First-principles data

Cu_Co substitution at the CSL Σ5 (310)[001] symmetric tilt boundary in CaF2-structured CoSi₂, one segregated atom for every 0.89 nm² of boundary
functional: r2SCAN
remark: not checked against measurements
energy change on moving the solute from a substitutional site in bulk CoSi₂ to the most stable segregation site: -0.77 eV